K4Te3Se (space group Pm, no. 6) by DFT-PBEsol => cell volume per atom 32.5 Å³ per atom
Ti8Co3Cu5 (space group P4mm) by DFT-r2SCAN => cell volume per atom 13.9 Å³ per atom
Co3P (space group I-4, no. 82) by DFT-HSE06 => electronic density of states near the Fermi level (within about 0.4 eV) 0.214 states/eV per atom, spin polarization near the Fermi level -5.03 %, largest on-site spin moment 1.931 μB
Hf3ZrS8 (space group R-3m, no. 166), uniaxial strain ε = +3.6% along [1-100] by optB88-vdW => computed E_gap 0.99 eV